a mean-field microkinetic model on rev-vdW-DF2 (worse than guessing on published processes) gives the Mo(PhEt)2/purge/O3/purge sequence for thermal Mo ALD on Mo(110) (doses: 10 Pa for 2 s then 100 Pa for 10 s, with 5 s purges, PhEt: ethylbenzene) (remark: this model missed its lab check; the model has no sink for the precursor's carbon, so any that stays limits growth; saturation is unsure, as dense layers rebuild the surface; no growth of Mo, with solid MoO2 favoured; that may be false, as this functional puts deposition too far uphill) a net Mo growth per cycle (100 °C) of 0.00 atoms/nm².